DFT results

compound & symmetry & method & long-wavelength refractive index (mean over directions) & birefringence (extraordinary less ordinary index) \\
\hline
BaSbAsO6 & P312 & GGA-PBEsol & 1.893 & -0.151 \\